ScZrP2 [R-3m], (11-20) surface, 7.4 Å film by HSE06 (remark: doubtful) → density of states within about 0.2 eV of the Fermi level 0.372 states/eV per atom